First-principles data

We ran DFT (PBEsol) on GaSnCsF6 (P1) (-2.4% [001] uniaxial strain) and found that its energy difference ΔE with respect to the unstrained lattice is 0.465 meV atom⁻¹ and its σ (uniaxial, tension positive) is -0.331 GPa.
We ran DFT (PBEsol) on Be2KCsBr6 (Cm) (-0.75% (100) biaxial strain) and found that its energy difference ΔE with respect to the unstrained lattice is 0.411 meV atom⁻¹ and its average in-plane normal stress (+ tensile, − compressive) is -0.286 GPa.
When Ag3AsSe4 (P-43m) (-0.8% (111) biaxial strain) is calculated with PET-OMAD-S (machine-learned potential), the energy difference ΔE with respect to the unstrained lattice is 0.738 meV atom⁻¹ and the average in-plane normal stress (+ tensile, − compressive) is -0.557 GPa.
When Pb6SSe5 (C2/m) (-1% biaxial strain in the (100) plane) is calculated with DFT (PBEsol), the energy difference ΔE with respect to the unstrained lattice is 1.313 meV atom⁻¹ and the average in-plane normal stress (+ tensile, − compressive) is -0.685 GPa.
When Al4GaInP6 (P3m1) (-2% (0001) biaxial strain) is calculated with DFT (PBEsol), the energy difference ΔE with respect to the unstrained lattice is 9.703 meV atom⁻¹ and the average in-plane normal stress (+ tensile, − compressive) is -3.761 GPa.
When Lu2Ti2O7 (lutetium dititanate) (C2/m) (-3% [001] uniaxial strain) is calculated with r2SCAN+SOC, the energy difference ΔE with respect to the unstrained lattice is 5.091 meV atom⁻¹ and the σ (uniaxial, tension positive) is -3.739 GPa.
We ran EAM (force field) on Al4Ag (R-3m) ([11-20] axis strained by +2%, remaining dimensions unchanged) and found that its energy difference ΔE with respect to the unstrained lattice is 2.363 meV atom⁻¹ and its σ (uniaxial, tension positive) is 2.088 GPa.
We ran DFT-LDA on Ag2WS4 (I-42m) (+3% uniaxial strain along [100]) and found that its energy difference ΔE with respect to the unstrained lattice is 4.939 meV atom⁻¹ and its σ (uniaxial, tension positive) is 2.385 GPa.